Computed values

[DFT (PBEsol)] YNiCuZn (R3m, #160): enthalpy of formation = -0.3 eV per atom
[PET-OMat-S (machine-learned potential)] ordered Hf₀.₅Ti₀.₅In₀.₅Al₀.₂₅Ga₀.₂₅ (Pmm2, #25), 2/2 SL: enthalpy of formation = -0.3 eV per atom